r²SCAN ΔSCF on r²SCAN+rVV10 geometries gives a surface Zn atom (bonded to 4 O, and to O of the adsorbate; 1.2 Å below the adsorbate-free surface's top heavy atom; one of 2 alike) beside intact adsorbed hexafluoroacetylacetone (enol) on hydroxylated wurtzite ZnO(0001), with 5.6 bridging OH per nm² (coverage 0.92 per nm²) (remark: its lab check passed, but had no case like this; the slab has an unscreened polarization field; a bond of the surface opens) a screening component of the substrate-referenced zinc 2p3/2 binding-energy shift of 0.30 eV.